| formula | case | functional | remark | d_min(Cl_ads-W_surf) [Å] |
|---|---|---|---|---|
| Si₂Cl₆ adsorbed on the bare (110) facet of W | coverage 0.88 × 10¹⁴ cm⁻², molecular state | rev-vdW-DF2 | at best metastable, as a reacted form is lower in r2SCAN+rVV10 | 2.74 |